First-principles data

homogeneous gas reaction in which Sn(CH3)2Cl2 and Al(CH3)3 swap ligands to yield Sn(CH3)3Cl and Al(CH3)2Cl by ωB97X-D3(BJ) => internuclear separation of the reacting Sn–Cl bond in the first reactant 2.32 Å, Mayer bond index for the Sn-Cl bond that reacts in the first reactant 0.96, Hirshfeld stockholder charge of the first reactant's tin atom 0.55 e, second reactant's reacting Al–C bond length 1.96 Å, Mayer's bond order for the reacting aluminum-carbon bond in the second-listed reactant 1.05, q(Al) (Hirshfeld, second reactant) 0.59 e